Computed values

DFT-r2SCAN gives CrFeNi in I4mm, #107 a colour CIELAB (L*) of 81, a colour CIELAB (a*) of 1, a colour CIELAB (b*) of 3 and a colour CIELAB (C*) of 3.
DFT-r2SCAN gives La₂Ir₃PdAs₄ in P4̄m2, #115 a colour CIELAB (L*) of 68, a colour CIELAB (a*) of 4, a colour CIELAB (b*) of -1 and a colour CIELAB (C*) of 4.
DFT-r2SCAN predicts that HfCo₂Ir in P4/mmm, #123 has a colour CIELAB (L*) of 80, a colour CIELAB (a*) of -2, a colour CIELAB (b*) of 2 and a colour CIELAB (C*) of 3.
DFT-r2SCAN predicts that Zr₄CuGe in P4/mcc, #124 has a colour CIELAB (L*) of 79, a colour CIELAB (a*) of 0.00, a colour CIELAB (b*) of 8 and a colour CIELAB (C*) of 8.